InGaPAs [R3m], +1.2% biaxial strain in the (0001) plane by GFN1-xTB (tight binding) => strain energy 2.454 meV atom⁻¹, average in-plane stress (tensile positive) 1.320 GPa
Hg₅S₄Se [I4̄m2, #119] by DFT (r2SCAN) => computed E_g 0.0 eV
VO2 [P42/mnm], on the lattice of NbO2 by DFT (PBEsol) => computed E_g 0.0 eV [measured: unstrained VO2 (monoclinic M): band gap = 0.7 eV (approximate, insulating low-temperature phase)]
CoCuAl [P3m1, #156] by DFT (PBE) => computed E_g 0.0 eV
SrMn₅As₃ [Cmcm, #63] by DFT (PBE) => E_f -0.3 eV atom⁻¹
Hf3TiO8 [C222] by AM05 => computed smallest valence-to-conduction band gap at the same k-point 3.059 eV
ScAl₄BN₆ [P3m1, #156] by PET-OMat-S (machine-learned potential) (remark: without LO-TO splitting) => top zone-centre optical mode 1107 cm-1
Nb₂Mo₂SSe₇ [P3m1, #156], -0.5% biaxial strain in the (0001) plane by PBE+D3(BJ) => D(E) averaged from about 0.4 eV below to about 0.4 eV above E_F 0.388 states/eV per atom, strain energy 0.758 meV atom⁻¹, average in-plane stress (tensile positive) -1.059 GPa
Sr₂SnTiO₆ [I4/m, #87] by DFT (PBEsol) (remark: without LO-TO splitting) => top zone-centre optical mode 784 cm-1
CdSnZnO3 [Pmm2] by HSE06@PBE => computed smallest valence-to-conduction band gap at the same k-point 1.519 eV
LaYSc2O6 [P4/mmm] by PET-OMat-S (machine-learned potential) => minimum optical phonon frequency ω_min at the Γ point (imaginary modes negative) -284.8 cm-1
Li₂Mn₂B₂O₇ [P2₁/m, #11] by PBE+U => lattice constant a 4.701 Å, unit cell dimension b 12.19 Å, c lattice constant 5.053 Å, lattice angle β of the conventional cell 111.5 deg
Ba3ZrHf2O9 [P4/mmm] by DFT (PBEsol) => mean atomic volume 14 Å³/atom
ScNiO3 [P4mm], at 3 GPa by SevenNet-l3i5 (machine-learned potential) => mean atomic volume 11 Å³/atom
lutetium orthoniobate (LuNbO₄) [P4̄m2, #115], at 8 GPa by DFT (PBEsol) => computed smallest valence-to-conduction band gap at the same k-point 1.942 eV
Fe₂Pd [I4/mmm, #139] by DFT (PBEsol) => mean atomic volume 13 Å³/atom
Ga4N3As [Pmm2], +0.75% shear strain between [010] and [100] by DFT (PBE) => average distance from each atom to its closest neighbor 2.052 Å, minimum first-shell distance around N 1.977 Å, d_max from N to its first coordination shell 2.055 Å
GaBP₂ [R3m, #160] by SCAN (remark: doubtful: it includes the strain energy of another functional's geometry) => E_f -0.2 eV atom⁻¹
Al₆TeO₁₂ [R3̄, #148] by DFT (PBEsol) => mean atomic volume 9 Å³/atom
Ti4C3N [R-3m], -3% biaxial strain in the (0001) plane by DFT (PBE) => lattice constant a 2.960 Å, c lattice constant 30.34 Å, crystallographic density D_x 5.227 g/cm³, average distance from each atom to its closest neighbor 2.111 Å, minimum first-shell distance around C 2.097 Å, d_max from C to its first coordination shell 2.148 Å
BaMnSb₂ [I4/mmm, #139], +5.4% shear strain between [110] and [001] by SevenNet-l3i5 (machine-learned potential) (remark: not the ground state) => strain energy 4.654 meV atom⁻¹, shear stress τ 0.892 GPa
Sc₂Se₂Te, sheet by DFT (PBEsol) => lattice constant a 3.932 Å, average distance from each atom to its closest neighbor 2.677 Å, thickness d from the bottommost to the topmost atom 6.443 Å, minimum first-shell distance around Se 2.596 Å, d_max from Se to its first coordination shell 2.596 Å
beta-carborundum by revPBE (remark: doubtful: it includes the strain energy of another functional's geometry) => energy relative to the P3m1 phase -766.9 meV atom⁻¹
InGaS₂ [R3m, #160] by DFT (LDA) => hole effective mass m_h* harmonically averaged over directions 0.241 m0